Within r2SCAN+rVV10, AlMe3 adsorbed on the bare (110) surface of GaSb (coverage 0.63 × 10¹⁴ cm⁻², molecular state) is found to have a shortest interfacial Al-Sb bond, adsorbate Al to substrate Sb of 2.75 Å, a shortest interfacial C-Ga bond, adsorbate C to substrate Ga of 2.09 Å and a largest Al-C bond length change, adsorbed minus free molecule of 0.334 Å.